| formula | space group | case | method | remark | result | experimental value |
|---|---|---|---|---|---|---|
| AgCdGaTe2Se | Cc, #9 | - | MACE-MPA-0 (machine-learned potential) | - | atomic volume 31.3 A^3/atom | - |
| C6N6O3 | P21 | - | PBEsol+D3 | - | calculated direct gap E_g,dir 2.864 eV | - |
| TaIr | Pmma | - | DFT-PBEsol | - | electronic DOS in a window of about ±0.4 eV centered on the Fermi energy 0.763 states/eV per atom | - |
| Ca2MnS3 (calcium manganese sulfide) | P-3m1, #164 | - | DFT-PBEsol | not the ground state | direction-averaged hole mass m_h (harmonic mean) 0.522 m_e; polycrystalline shear modulus in the Voigt-Reuss-Hill approximation 39.32 GPa; Hill Young's modulus E_H 99.36 GPa; elastic stiffness c11 119.9 GPa; elastic stiffness c12 46.13 GPa; elastic stiffness c13 45.59 GPa | - |
| CrRh5 | P4/mmm | -1.2% uniaxial strain along [100] | r2SCAN+rVV10 | - | calculated bandgap 0.00 eV | - |
| LaBi2O4Cl | P4/mmm | +1% biaxial strain in the (001) plane | DFT-PBEsol | - | electron effective mass 0.27 m_e | - |
| ordered Hf0.5Ti1.5BiP | P3m1, #156 | - | DFT (LDA) | - | elastic stiffness c33 194.8 GPa; elastic stiffness c44 114.6 GPa; Poisson's ratio ν_H in the Hill approximation 0.257; longitudinal wave velocity of the polycrystalline aggregate 4.920 km s⁻¹; polycrystalline shear wave velocity 2.813 km s⁻¹; Θ_D (elastic) 352.6 K | - |
| Mg2AgF5 (magnesium silver fluoride) | Cmcm, #63 | - | DFT-PBEsol | - | polycrystalline shear modulus in the Voigt-Reuss-Hill approximation 26.73 GPa; Hill Young's modulus E_H 71.48 GPa; Poisson's ratio ν_H in the Hill approximation 0.337; longitudinal wave velocity of the polycrystalline aggregate 5.096 km s⁻¹; polycrystalline shear wave velocity 2.527 km s⁻¹ | - |
| MgLi2SiS4 | I-42m, #121 | - | DFT-r2SCAN | - | elastic stiffness c13 34.36 GPa; elastic stiffness c33 56.32 GPa; elastic stiffness c44 25.69 GPa; Poisson's ratio ν_H in the Hill approximation 0.302; longitudinal wave velocity of the polycrystalline aggregate 6.105 km s⁻¹; polycrystalline shear wave velocity 3.253 km s⁻¹ | - |
| TaNbCo4 | P63mc | no spin | DFT-r2SCAN | - | electronic DOS in a window of about ±0.4 eV centered on the Fermi energy 1.397 states/eV per atom; relative energy (reference: run with ferromagnetic initial moments) 114.6 meV per Co atom | - |
| Fe-Ni-Zn compound FeNi9Zn2 | P4/mmm, #123 | - | DFT-r2SCAN | - | atomic volume 11.0 A^3/atom | - |
| Ti-Rh-Cu-Al compound Ti3Rh2Cu2Al | Pmm2, #25 | same cell size and shape as Ti3Co2Cu2Al | DFT-r2SCAN | - | calculated bandgap 0.00 eV | - |
| Bi2O3 (bismuth oxide) | P-421c, #114 | - | DFT-r2SCAN | - | a-axis lattice constant 7.851 Å; unit-cell edge length c 5.625 Å; density 8.926 g cm⁻³; average nearest-neighbour interatomic distance 2.120 Å; minimum first-shell distance around O 2.114 Å; first-shell O bond distance (max.) 2.384 Å | a = 7.743, c = 5.631 Å (β), density = 9.17 g/cm³ (β, metastable phase) |
| WS2 | P-6m2 | +1.5% biaxial strain in the (0001) plane | HSE06+D3 | - | strain perpendicular to the (0001) plane -0.430 % | - |
| hexagonal Sb2Te | P-3m1, #164 | +3% [11-20] uniaxial strain | DFT (LDA) | - | calculated bandgap 0.00 eV | - |
| Ru-Al-Ni compound RuAl4Ni5 | P3m1, #156 | - | PET-OMat-S (machine-learned potential) | - | enthalpy of formation -0.06 eV/atom | - |
| ordered TaMn2Ge0.5Si0.5 | P4/mmm, #123 | - | DFT-r2SCAN | doubtful: it relaxed to a cell whose proportions differ from the given one's by over 8% | polycrystalline shear wave velocity 2.602 km s⁻¹; Θ_D (elastic) 349.6 K | - |
| Cs2TlI3 (cesium thallium iodide) | Immm, #71 | - | DFT (LDA) | - | electron effective mass 0.54 m_e | - |
| CsCu2P (cesium copper phosphide) | I41/amd, #141 | - | WC | - | atomic volume 28.9 A^3/atom | - |
| Lu2SSe2 | C2/m, #12 | C2/m ordered phase | DFT-HSE06 | - | atomic volume 26.9 A^3/atom | - |
| Mn4GeC2As | P-6m2, #187 | - | HSEsol | doubtful | atomic volume 12.1 A^3/atom | - |
| Bi6S2Te7 | C2/m, #12 | (100) biaxial strain, ε = -4.5% | r2SCAN+D3(BJ) | - | atomic volume 33.5 A^3/atom | - |
| Ta-Pt compound TaPt2 | Fd-3m, #227 | same cell size and shape as TaCo2 | DFT-r2SCAN | - | Poisson's ratio ν_H in the Hill approximation 0.328; longitudinal wave velocity of the polycrystalline aggregate 6.964 km s⁻¹; polycrystalline shear wave velocity 3.524 km s⁻¹; Θ_D (elastic) 502.1 K | - |
| W2MoSe6 (tungsten molybdenum selenide) | P-6m2, #187 | external pressure of 1.5 GPa | mTASK | - | direction-averaged hole mass m_h (harmonic mean) 0.816 m_e | - |
| ordered In0.5Ga0.5P0.5Sb0.5 | P-4m2, #115 | - | PET-MAD-S 1.6 (machine-learned potential) | - | elastic stiffness c44 37.86 GPa; Poisson's ratio ν_H in the Hill approximation 0.276; theoretical Vickers hardness (H_v, empirical model) 4.436 GPa; longitudinal wave velocity of the polycrystalline aggregate 4.289 km s⁻¹; polycrystalline shear wave velocity 2.386 km s⁻¹; Θ_D (elastic) 263.3 K | - |
| Mg-Al compound Mg2Al | C2/c, #15 | - | SevenNet-l3i5 (machine-learned potential) | - | polycrystalline shear modulus in the Voigt-Reuss-Hill approximation 9.04 GPa; Hill Young's modulus E_H 25.46 GPa; Poisson's ratio ν_H in the Hill approximation 0.409; longitudinal wave velocity of the polycrystalline aggregate 5.342 km s⁻¹; polycrystalline shear wave velocity 2.099 km s⁻¹; Θ_D (elastic) 259.2 K | - |
| YTiGe (yttrium titanium germanide) | P4/nmm, #129 | - | DFT-PBEsol | - | elastic stiffness c33 166.1 GPa; elastic stiffness c44 53.94 GPa; Poisson's ratio ν_H in the Hill approximation 0.271; longitudinal wave velocity of the polycrystalline aggregate 5.333 km s⁻¹; polycrystalline shear wave velocity 2.992 km s⁻¹; Θ_D (elastic) 363.1 K | - |
| TiSiGe | Amm2, #38 | - | DFT-PBEsol | - | atomic volume 14.8 A^3/atom | - |
| Ga5H9 (gallium hydride) | I4mm, #107 | external pressure of 0.5 GPa | rev-vdW-DF2 | - | atomic volume 15.3 A^3/atom | - |
| L10 CoPt | P4/mmm, #123 | under +2.25% shear between [100] and [001] | SOGGA | - | calculated bandgap 0.00 eV | unstrained CoPt (phase not stated): band gap = 0 eV (metallic, no gap) |
| Sc3Sn | Pm-3m | - | SCAN | - | electronic DOS in a window of about ±0.2 eV centered on the Fermi energy 2.020 states/eV per atom; average Fermi velocity 1.882 10⁵ m/s | - |
| Pd-Au-In compound Pd4AuIn | C2/m, #12 | - | DFT-r2SCAN | - | a-axis lattice constant 8.930 Å; b 3.950 Å; unit-cell edge length c 5.773 Å; density 12.67 g cm⁻³; average nearest-neighbour interatomic distance 2.816 Å; β angle of the conventional unit cell 108.4 deg | - |